{"compound": "hexagonal WC", "space_group": "P-6m2", "system": "+6.75% shear strain between [0001] and [11-20]", "method": "MACE-MPA-0 (machine-learned potential)", "lowest Γ-point phonon frequency excluding acoustic modes (imaginary reported as negative) [cm^-1]": 540.4}
{"compound": "LaAl2Si2", "space_group": "P-3m1", "system": "+3% biaxial strain in the (0001) plane, other dimensions held", "method": "GGA-PBEsol", "DOS near EF (about ±0.2 eV) [states/eV per atom]": 0.390, "strain energy per atom [meV/atom]": 18.67, "average of the two in-plane principal stresses (tension taken as positive) [GPa]": 4.389}